Calculated properties

Compound	Space group	System	Functional	Remark	Result
bare monoclinic HfO2(-111)	-	Sn atom (in C6H18N3Sn; bonded to 3 N, and to 2 O of the surface) of the adsorbed product of the step Sn(NMe2)4 → Sn(NMe2)3* + NMe2*, coverage 0.76 per nm²	PBEsol ΔSCF on r²SCAN+rVV10 geometries	its lab check passed, but had no case like this; its calibration, in a metal, may not carry over; the product may have lower forms	Sn 3d5/2 binding energy (referenced to the vacuum level of the adsorbate-free surface, calibrated to one measured line) 491.87 eV
wurtzite aluminum nitride	-	Li–Sc complex (Li_Al–Sc_Al), charge +1, spin 3/2, about Cs symmetry, nucleus: N with 2 Al at 1.86 Å, 1 Li at 1.99 Å and 1 Sc at 2.03 Å, 3.28 Å from the atom with the most spin	r²SCAN on HSE06 geometries	in a test radical the isotropic part was over 25% off the all-electron value	isotropic hyperfine parameter A_iso of ¹⁴N 8.48 MHz; ¹⁴N anisotropic hyperfine constant b (A∥ = a + 2b) 3.35 MHz
a-InGaZnO (In:Ga:Zn = 3:2:1)	-	Zn atom (bonded to 4 O at 1.94 to 2.04 Å), quenched sample no. 6, free of defects	r²SCAN with semicore states	such values missed their lab check; a learned potential made the glass	zinc-67 quadrupolar coupling C_Q -10.0 MHz
diamond cubic silicon	Fd-3m	Bi–N complex (Bi_Si–N_i), charge +1, spin 1/2, about Cs symmetry, nucleus: Si with 4 Si at 2.36 Å, 9.56 Å from the atom with the most spin	HSE	sensitive to the k-mesh; the isotropic part lacks core polarization	A_iso(²⁹Si) -17.9 MHz; anisotropic ²⁹Si hyperfine constant b (A∥ = a + 2b) -2.05 MHz
Ir (iridium)	Fm-3m	Cu_Ir–O_Ir pair (with O off-center), 108 atoms in the defect-free supercell	r²SCAN	-	distance between the copper and oxygen atoms in the most energetically favorable arrangement found 1.92 Å
a-InGaZnO4 (cooling rate 3 K/ps)	-	O atom (bonded to 1 In and 2 Ga; 2.96 Å from the defect) at an O vacancy (charge 0; the missing O was bonded to 1 In, 1 Ga and 1 Zn; nearest metals Zn at 1.5 Å, In at 1.6 Å, Ga at 2.6 Å, Ga at 3.3 Å and In at 3.7 Å)	r²SCAN	not checked against measurements; a learned potential made the glass; with the core hole its sign may differ	initial-state O 1s core-level binding energy shift relative to the O average in the defect-free film -0.36 eV; O 1s binding energy shift in the initial-state approximation, relative to the same atom without the defect 0.04 eV
polar Pca2₁ phase of ZrO2 with 3.12 cat.% Y and Cl on 1.56% of anion sites	-	cell and ions relaxed to zero stress, single Zr31YO63Cl SQS cell, single-domain state, 1 along the long axis, 3 along P measured from the fluorite phase	r²SCAN+rVV10	not checked against measurements	elastic tensor component C11 363 GPa; elastic tensor component C22 370 GPa; elastic tensor component C33 357 GPa; elastic tensor component C23 120 GPa; elastic tensor component C13 103 GPa; elastic tensor component C12 142 GPa
acid-hydrolytic rupture of the Si–N linkage of SiF3-N(SiH3)2 (a molecular model of silicon nitride) by H3O⁺ in aqueous media	-	with 6 extra explicit water molecules and 1 M etchant, via an associative route	PBE0-D3(BJ)/SMD//B3LYP-D4	this method missed its lab check; in ωB97M-V/SMD it lies below a neighboring minimum, so is no barrier from that side; probably too high, as the hydronium must stay beside the bond	Gibbs free energy change from the isolated reactants to the second transition state (hydrogen transfer) at 25 °C 25.0 kJ mol⁻¹
thermal ALD of Mo on Mo(111) from Mo(CO)6, then NH3	-	doses: 10 Pa for 2 s then 100 Pa for 10 s, with 5 s purges	a mean-field microkinetic model on r²SCAN+rVV10//rev-vdW-DF2 (worse than guessing on published processes)	this model missed its lab check; the model has no sink for the precursor's carbon, so any that stays limits growth; saturation is unsure, as dense layers rebuild the surface; unlimited, CVD-like growth from an endless supply of gas, with solid C favoured; the precursor alone deposits more if its residues can form a compound; not yet steady	net Mo atom uptake per ALD cycle at 200 °C 12 atoms/nm²
hydroxyl-covered anatase TiO2(001) with a terminal OH density of 4.7 × 10¹⁴ cm⁻²	-	surface O atom (bonded to 2 Ti, and to O of the adsorbate; 2.0 Å below the adsorbate-free surface's top heavy atom) beside adsorbed atomic O, surface concentration Γ = 0.78 nm⁻²	r²SCAN ΔSCF on r²SCAN+rVV10 geometries	the real surface's full reconstruction is left out; a bond of the surface opens	O 1s BE shift from the substrate line (initial-state part only) 1.74 eV
SnO2 in the amorphous state	-	reaction Sn-O + NH3 → Sn-NH2 + H-O of one molecule with one Sn-O bond, reactant complex, one representative bond of original length 2.06 Å between the attacked Sn (bound to 5 O) and the leaving O (bound to 3 Sn, at 119° and 131° to the bond)	r²SCAN+rVV10	a learned potential made the glass; other bonds change too	distance between the attacked Sn and the leaving O 2.11 Å; d(Sn–N) between the attacked atom and the N from the molecule 2.18 Å; distance between the N of the molecule and the transferred H 1.02 Å; interatomic distance between the departing O and the migrating H 2.26 Å
wurtzite GaN	P63mc	S on N's site next to a vacancy of N, in its lowest form at each charge	DD-r²SCAN	the pair may not be bound; not checked against measurements	transition level ε(2+/1+) measured from the VBM 2.58 eV; pressure derivative of the (+2/+1) level position above the valence-band maximum -9 meV/GPa; linear pressure coefficient of E_CBM − ε(+2/+1) 47 meV/GPa